Calculated properties

[r²SCAN on r²SCAN+rVV10 geometries] β-Si3N4(0001) with 6.0 NH2 and 6.0 NH per nm², C atom (in C12H27HfO3; bonded to 3 H and C; one of 9 alike) of the adsorbed product of the step N-H* + Hf(OtBu)4 → N-Hf(OtBu)3* + tBuOH, coverage 0.67 per nm² (remark: the product may have lower forms): Bader effective charge of carbon in the ground state = 0.02 e, Bader atomic charge q(C) in the core-hole final state, hole charge counted = -1.10 e, screening electrons gained by the adsorbate with the core hole (Bader count, which overstates charge transfer) = 0.08, range of initial-state C 1s core-level shifts among like atoms (max − min) = 0.24 eV
[r²SCAN on r²SCAN+rVV10 geometries] clean Ru(0001), C atom (in C5O5W; bonded to O and W; one of 3 alike) of reacted W(CO)6 (split into C5O5W (on Ru) and CO (on Ru)), coverage 0.99 per nm² (remark: other products may be lower): Bader effective charge of carbon in the ground state = 0.84 e, Bader atomic charge q(C) in the core-hole final state, hole charge counted = 0.20 e, screening electrons gained by the adsorbate with the core hole (Bader count, which overstates charge transfer) = 0.93, range of initial-state C 1s core-level shifts among like atoms (max − min) = 0.28 eV
[r²SCAN on r²SCAN+rVV10 geometries] (101) face of alpha-cristobalite SiO2 carrying 4.9 hydroxyls per square nanometre as single silanols, C atom (in C12H31AlN3; bonded to 2 H, N and C; C-N 1.45 Å, C-C 1.53 Å; one of 4 alike) of reacted Al(NEt2)3 (turned into C12H31AlN3 (with H from the slab, on O)), coverage 0.61 per nm² (remark: other products may be lower): Bader effective charge of carbon in the ground state = 0.41 e, Bader atomic charge q(C) in the core-hole final state, hole charge counted = -0.72 e, screening electrons gained by the adsorbate with the core hole (Bader count, which overstates charge transfer) = 0.07, range of initial-state C 1s core-level shifts among like atoms (max − min) = 0.46 eV
[r2SCAN] 4H-SiC (space group P6_3mc), N–O defect pair (N(i)–O(i)), 4H polytype, charge -1, on the C site with 4 Si at 1.88 to 1.90 Å: Bader charge of one C atom 0.9 Å from the defect center = -0.45 e, Bader charge of one Si atom 1.4 Å from the defect center = 2.87 e, Bader charge of one Si atom 2.3 Å from the defect center = 2.73 e, Bader charge of one Si atom 2.4 Å from the defect center = 2.74 e, average Bader charge of 2 C atoms 2.5 Å from the defect center = -2.71 e, Bader charge of one Si atom 2.7 Å from the defect center = 2.84 e
[r²SCAN on r²SCAN+rVV10 geometries] hydroxylated monoclinic HfO2(-111), with 2.3 terminal OH and 2.3 bridging OH per nm², C atom (bonded to 3 H and C) of intact adsorbed HexSH, coverage 0.76 per nm²: Bader effective charge of carbon in the ground state = 0.05 e, Bader atomic charge q(C) in the core-hole final state, hole charge counted = -1.12 e, screening electrons gained by the adsorbate with the core hole (Bader count, which overstates charge transfer) = 0.08
[r²SCAN on r²SCAN+rVV10 geometries] clean Rh(111), C atom (bonded to 2 H, O and C; one of 4 alike) of intact adsorbed Si(OEt)4, coverage 1.01 per nm²: Bader effective charge of carbon in the ground state = 0.44 e, range of initial-state C 1s core-level shifts among like atoms (max − min) = 0.44 eV
[r²SCAN on r²SCAN+rVV10 geometries] bare Ir(111), C atom (bonded to O and W, and to Ir of the surface; one of 2 alike) of intact adsorbed W(CO)6, coverage 0.98 per nm² (remark: at best metastable, as a reacted form is lower): Bader effective charge of carbon in the ground state = 0.57 e, Bader atomic charge q(C) in the core-hole final state, hole charge counted = -0.12 e, screening electrons gained by the adsorbate with the core hole (Bader count, which overstates charge transfer) = 1.08
[r²SCAN on r²SCAN+rVV10 geometries] CH3–Si(111) with 100% coverage of the atop sites, C atom (in CO2; bonded to 2 O, and to C of the surface) of reacted CO2 (turned into C2H3O2 (with CH3 from the slab, on Si)), coverage 0.87 per nm² (remark: other products may be lower): Bader effective charge of carbon in the ground state = 1.63 e
[r²SCAN on r²SCAN+rVV10 geometries] clean (110) surface of RuAl, C atom (in C8H12Pt; bonded to 3 H and C) of reacted Pt(MeCp)Me3 (split into C8H12Pt (on Al and Ru), CH3 (on Al and Ru) and H (on Ru)), coverage 1.00 per nm² (remark: other products may be lower): Bader effective charge of carbon in the ground state = -0.03 e, Bader atomic charge q(C) in the core-hole final state, hole charge counted = -1.14 e, screening electrons gained by the adsorbate with the core hole (Bader count, which overstates charge transfer) = 0.62
[r²SCAN on r²SCAN+rVV10 geometries] clean Cu(111), C atom (bonded to O and W; one of 4 alike) of intact adsorbed W(CO)6, coverage 1.14 per nm² (remark: at best metastable, as a reacted form is lower): Bader effective charge of carbon in the ground state = 0.85 e, Bader atomic charge q(C) in the core-hole final state, hole charge counted = 0.18 e, screening electrons gained by the adsorbate with the core hole (Bader count, which overstates charge transfer) = 0.99, range of initial-state C 1s core-level shifts among like atoms (max − min) = 0.07 eV
[r²SCAN on r²SCAN+rVV10 geometries] O-covered Mo(110) (0.50 ML, threefold sites, 2×1), C atom (bonded to 3 H and C) of intact adsorbed EtOH, coverage 0.89 per nm² (remark: the hole is probably overscreened in this small cell): Bader atomic charge q(C) in the core-hole final state, hole charge counted = -1.12 e, screening electrons gained by the adsorbate with the core hole (Bader count, which overstates charge transfer) = 0.29
[r²SCAN on r²SCAN+rVV10 geometries] bare α-Al2O3(0001), C atom (bonded to H, 2 C and Co; one of 5 alike) of intact adsorbed CoCp(CO)2, coverage 0.73 per nm²: Bader effective charge of carbon in the ground state = -0.12 e, Bader atomic charge q(C) in the core-hole final state, hole charge counted = -1.23 e, screening electrons gained by the adsorbate with the core hole (Bader count, which overstates charge transfer) = 0.10, range of initial-state C 1s core-level shifts among like atoms (max − min) = 0.58 eV